First-principles data

[rev-vdW-DF2] CpH adsorbed on Si-terminated MnP-type RhSi(011) (axes b < a < c): change in zero-point energy upon adsorption = 0.06 eV, total net Bader charge summed over the adsorbate atoms = -1.14 e, work function change upon adsorption at one adsorbate per 1.58 nm² = -0.34 eV, upper end of the adsorbate's harmonic vibrational spectrum = 3099 cm⁻¹
[DFT-r2SCAN] monoclinic Ga2O3, Ir on the Ga site, 4i Wyckoff site, 6 O neighbours, mean distance 2.00 Å: d_min(Ir–O), q = +2 = 1.94 Å, distance of the Ir atom from the lattice site, charge +2 = 0.06 Å, d_min(Ir–O), q = +1 = 1.97 Å, distance of the Ir atom from the lattice site, charge +1 = 0.08 Å, d_min(Ir–O), q = 0 = 2.05 Å, distance of the Ir atom from the lattice site, charge 0 = 0.07 Å
[transition-state theory on PBEsol with r²SCAN+rVV10's prefactor] zirconium adatom on molybdenum (110) (remark: the same calculation in r2SCAN+rVV10 missed its lab check on barriers): adatom hop rate per path along the easy diffusion direction at 25 °C = 2.4e+07 s⁻¹, adatom hop rate per path along the easy diffusion direction at 100 °C = 2.3e+08 s⁻¹, adatom hop rate per path along the easy diffusion direction at 250 °C = 2.9e+09 s⁻¹, adatom hop rate per path along the easy diffusion direction at 400 °C = 1.2e+10 s⁻¹
[HSE06-D3(BJ)//r²SCAN+rVV10] β-Si3N4(0001) surface with 6.0 NH2 groups and 6.0 NH groups per nm², etch step (*N)2(*NH)SiBr + HF(g) → (*N)2SiBrF···*NH2 (HF adding across the Si-N back bond (to *NH)), 1.50 nm² supercell (remark: r2SCAN+rVV10 missed its lab check on barriers; a higher saddle may lie on the way): intrinsic activation barrier (referenced to the adsorbed reactants) = 1.56 eV, ΔE‡ measured from the separated reactants = 0.94 eV
[DFT-r2SCAN] a-InGaZnO (In:Ga:Zn = 1:1:2), Zn atom (bonded to 4 O; 2.91 Å from the defect) at interstitial H (charge -1; as H on metal; nearest metals Zn at 1.7 Å, Ga at 1.7 Å, Zn at 2.9 Å, Zn at 3.0 Å and In at 3.3 Å) (remark: such values missed their lab check; a learned potential made the glass; usually not the lowest form at this charge; includes a lasting rearrangement of the glass; the sign means little, as η is near 1): C_Q(⁶⁷Zn) = 21.1 MHz, asymmetry η_Q of the quadrupole coupling tensor = 0.94
[transition-state theory on optB88-vdW//r²SCAN+rVV10] bare W(110), reaction C4H9* + H2 → C4H10 + H* at a full inhibitor layer of butanethiol (bound by BuSH → C4H9* + S* + ½ H2; 2.7 per nm²), 1.48 nm² cell, gas at 10 Pa (remark: r2SCAN+rVV10 missed its lab check on layers' densities and losses; a higher saddle may lie on the way; the loss may only thin the layer): log10 of the net rate per site in s⁻¹ at 150 °C, for this reaction in the absence of competing ones = 0.3, log10 of the net rate per site in s⁻¹ at 250 °C, for this reaction in the absence of competing ones = 1.7, log10 of the net rate per site in s⁻¹ at 350 °C, for this reaction in the absence of competing ones = 1.9, log10 of the net rate per site in s⁻¹ at 450 °C, for this reaction in the absence of competing ones = 2.1
[PBEsol ΔSCF on HSE06 geometries] SiO2 on Si(001) under 1.5% biaxial tension, mean line of the regular Si atoms inside the amorphous SiO2 in a stack (remark: one small model of the interface; includes this model's interface dipole): Si 2p BE (vs. Si VBM, calibrated to one measured line) = 103.68 eV
[harmonic transition-state theory on rev-vdW-DF2] the reaction MoNI3* + H* → MoNI2* + HI* on Mo/N-terminated β-Mo2N(001) (remark: this method missed its lab check on barriers; the program warned about an electronic state; the barrier may be far too high, as the path may not begin at the reactant's lowest pose; no saddle, and the path may rise further): log10 of the forward rate coefficient in s⁻¹ per surface site at 200 °C, for unit coverages of the reactants = -21.3, log10 of the forward rate coefficient in s⁻¹ per surface site at 300 °C, for unit coverages of the reactants = -15.5, log10 of the forward rate coefficient in s⁻¹ per surface site at 400 °C, for unit coverages of the reactants = -11.5, log10 of the reverse reaction rate per site in s⁻¹ at unit coverages and 300 °C = 0.6
[RPBE//rev-vdW-DF2] reaction Al(C2H5)2(hfac)* → Al(C2H5)(hfac)* + C2H5* on Al-terminated θ-CuAl2(001), hfac: hexafluoroacetylacetonate (remark: this method puts whole depositions too far uphill): reaction energy for separately adsorbed reactants and products = -0.56 eV
[r²SCAN+rVV10] clean Si(001)-(2×1) surface, reaction GeH4(g) → GeH3* + H* (dissociative adsorption) at the two atoms of one dimer (bare Si and bare Si), surface cell area 2.36 nm²: zero-point energy correction to the activation energy from the adsorbed state = -0.02 eV, ΔZPE of the transition state relative to the separated reactants = 0.00 eV, ΔZPE_ads before reaction = 0.03 eV, difference in zero-point energy between the product and the separated reactants (product minus reactants) = 0.05 eV
[PBE0-D3(BJ)//ωB97X-D3(BJ)] gas-phase dissociative electron attachment e⁻ + CoCp(N2) → CoCp⁻ + N2 (remark: not checked against measurements; a structure keeps a stray imaginary mode): thermodynamic energy threshold E_thr at 0 K = 0.35 eV
[LC-ωPBE-D3(BJ)/SMD//B3LYP-D4] Si–Si bond scission by HF2⁻ in water for the silicon model cluster SiH2(OH)–SiH2SiH3, associative pathway, 3 additional explicit waters, etchant concentration 1 mol/L (remark: this method missed its lab check; the change with temperature is unreliable): log10 of the per-bond transition state theory rate in s⁻¹ at 80 °C in 1 M etchant = 0.0